DFT results

DFT-LDA gives BaMoWO6 [P312, #149] a magnetic moment of 0.21 μB per atom.
r2SCAN meta-GGA gives the (100) facet of Sr2CuFeO3S [P4/nmm, #129] (7.7 Å thick layer) (remark: doubtful: a reported test of magnetic order or of stability may not show what is said of it) a magnetic moment of 0.62 μB per atom.
r2SCAN meta-GGA gives the (110) facet of Fe5Co3PtNi [P4mm, #99] (5.8 Å thick layer) a magnetic moment of 2.17 μB per atom.
AM05 predicts that the (100) facet of FePtCu [Imm2, #44] (4.0 Å thick layer) has a magnetic moment of 1.18 μB per atom.
r2SCAN+rVV10 predicts that the (11-20) facet of Co6PdNi [P3m1, #156] (3.8 Å thick layer) has a magnetic moment of 1.66 μB per atom.
BLYP gives the (11-20) surface of CoAl3 [P-3m1] (8.4 Å film) a magnetic moment of 0.15 μB per atom.
DFT (PBEsol) gives MgCe6Sn [P4/mmm, #123] a magnetic moment of 0.51 μB per atom.
DFT (PBEsol) gives a (010) film of LaRu2B2 (about 9 Å thick, with Ce for the outermost La) a magnetic moment of 0.06 μB per atom.